Simulation summary

4H-SiC in P63mc, Sc on Si's site next to Si on C's site, 4H polytype, charge 0, spin 1/2, on the quasi-cubic site of C and the quasi-cubic site of Si, about C3v symmetry, nucleus: Si with 4 C at 1.90 Å, 3.22 Å from the atom with the most spin by HSE06 (remark: the isotropic part lacks core polarization) → isotropic HFCC of ²⁹Si -25.9 MHz, axial spin-dipolar term b of the ²⁹Si A-tensor (A∥ = a_iso + 2b) -0.37 MHz
diamond cubic silicon in Fd-3m, defect pair of Au at a substitutional site and an interstitial vanadium atom, charge -1, spin 3/2, about C3v symmetry, nucleus: Si with 4 Si at 2.36 to 2.43 Å and 1 V at 2.72 Å, 2.72 Å from the atom with the most spin, mean of 3 alike by r2SCAN on HSE06 geometries (remark: sensitive to the k-mesh; the isotropic part lacks core polarization) → isotropic HFCC of ²⁹Si 3.82 MHz, axial spin-dipolar term b of the ²⁹Si A-tensor (A∥ = a_iso + 2b) -2.89 MHz